Simulation summary

| Formula | Symmetry | Case | Functional | Result |
|---|---|---|---|---|
| Co2Ni2Cu3 | Imm2, No. 44 | - | PBEsol+DMFT | largest lasting moment of a d shell in the paramagnet 1.307 μB; largest instantaneous moment of a d shell 1.723 μB; mass enhancement of the quasiparticles 3.423 |
| VS3 | Cmcm, No. 63 | under 1 GPa pressure | PBEsol+DMFT | largest lasting moment of a d shell in the paramagnet 0.050 μB; largest instantaneous moment of a d shell 1.742 μB; mass enhancement of the quasiparticles 1.065 |
| CaIrFeGe2 | I-4m2, No. 119 | - | PBEsol+DMFT | largest lasting moment of a d shell in the paramagnet 0.834 μB; largest instantaneous moment of a d shell 1.890 μB; mass enhancement of the quasiparticles 1.743 |
| VSeTe | P3m1, No. 156 | - | PBEsol+DMFT | largest lasting moment of a d shell in the paramagnet 0.969 μB; largest instantaneous moment of a d shell 2.080 μB; mass enhancement of the quasiparticles 1.963 |
| Fe2CoAlC | P4/mmm | at 1.5 GPa | PBEsol+DMFT | largest lasting moment of a d shell in the paramagnet 0.633 μB; largest instantaneous moment of a d shell 1.808 μB; mass enhancement of the quasiparticles 1.866 |
| Ta5Nb | P-3m1, No. 164 | uniaxial strain ∥ [0001]: -1.5% | PBEsol+DMFT | largest lasting moment of a d shell in the paramagnet 0.127 μB; largest instantaneous moment of a d shell 1.730 μB; mass enhancement of the quasiparticles 1.020 |
| ScNi7O12 | Im-3, No. 204 | - | PBEsol+DMFT | largest lasting moment of a d shell in the paramagnet 1.121 μB; largest instantaneous moment of a d shell 1.437 μB |
| VTe2 | Pnnm, No. 58 | at the lattice parameters of MnTe2 | PBEsol+DMFT | largest lasting moment of a d shell in the paramagnet 1.719 μB; largest instantaneous moment of a d shell 2.439 μB |
| Fe3Mn2Ni | C2/m, No. 12 | under 9 GPa pressure | PBEsol+DMFT | largest lasting moment of a d shell in the paramagnet 0.595 μB; largest instantaneous moment of a d shell 2.027 μB; mass enhancement of the quasiparticles 1.586 |
| FeCoPd4Ni10 | C2/m, No. 12 | - | PBEsol+DMFT | largest lasting moment of a d shell in the paramagnet 2.524 μB; largest instantaneous moment of a d shell 2.757 μB |
| In2CuVS4 | Amm2, No. 38 | - | PBEsol+DMFT | largest lasting moment of a d shell in the paramagnet 1.966 μB; largest instantaneous moment of a d shell 2.456 μB |
| Co3Ni2Cu2 | R3m | at 9 GPa | PBEsol+DMFT | largest lasting moment of a d shell in the paramagnet 0.880 μB; largest instantaneous moment of a d shell 1.613 μB; mass enhancement of the quasiparticles 2.148 |
| FeRh3Al2 | P4/mmm | - | PBEsol+DMFT | largest lasting moment of a d shell in the paramagnet 2.932 μB; largest instantaneous moment of a d shell 3.064 μB |
| Mg2MoInO6 | R3 | -1% biaxial strain in the (0001) plane | PBEsol+DMFT | largest lasting moment of a d shell in the paramagnet 0.835 μB; largest instantaneous moment of a d shell 1.627 μB |
| Zr2TiPtS8 | P2/m | +1.2% uniaxial strain along [010] | PBEsol+DMFT | largest lasting moment of a d shell in the paramagnet 0.034 μB; largest instantaneous moment of a d shell 1.392 μB |
| TiRuSb2O8 | Amm2, No. 38 | - | PBEsol+DMFT | largest lasting moment of a d shell in the paramagnet 0.373 μB; largest instantaneous moment of a d shell 1.710 μB; mass enhancement of the quasiparticles 1.210 |